Computed values

WO(OH)⁻ + O dissociation channel of electron attachment to an isolated WO₂(OH) molecule / B2GP-PLYP-D3(BJ)//ωB97X-D3(BJ) (remark: not checked against measurements; a ground state's spin is unsure) / thermodynamic threshold (T = 0 K): 5.96 eV
gas-phase electron–AlF₃(CO) collision process yielding the AlF₂(CO)⁺ fragment ion, a neutral F atom and 2 free electrons / PBE0-D3(BJ)//ωB97X-D3(BJ) (remark: not checked against measurements) / thermodynamic threshold (T = 0 K): 14.10 eV
the gas-phase dissociative ionization e⁻ + WCl2Br2 → WCl2Br⁺ + Br + 2 e⁻ / r2SCAN-D4//ωB97X-D3(BJ) (remark: not checked against measurements; a ground state's spin is unsure) / thermodynamic threshold (T = 0 K): 11.42 eV
gas-phase electron–RuHCl₂ collision process yielding the RuHCl⁺ fragment ion, a neutral Cl atom and 2 free electrons / B2GP-PLYP-D3(BJ)//ωB97X-D3(BJ) (remark: not checked against measurements) / thermodynamic threshold (T = 0 K): 12.28 eV